We ran HSEsol on a (110) film of Ge2N2O (about 9 Å thick, with P for the outermost N) and found that its calculated E$_g$^dir is 1.231 eV.
When the (11-20) surface of YAlInN3 (space group P3m1) (8.1 Å film) is calculated with GGA-PBEsol, the calculated E$_g$^dir is 0.989 eV.
We ran HSE06@PBE on the rock-salt baria(1 1 0) surface (5.9-Å-thick slab) and found that its calculated E$_g$^dir is 2.297 eV. Measurements on bulk BaO (NaCl type, Fm-3m) find a smallest direct gap of 3.98 eV (single crystal, 2 K, direct gap at X point).
When the Sn$_2$GeSeTe$_2$(11$\bar{2}$0) surface (space group P3m1, no. 156) (8.5-Å-thick slab) is calculated with HSEsol, the calculated E$_g$^dir is 1.300 eV.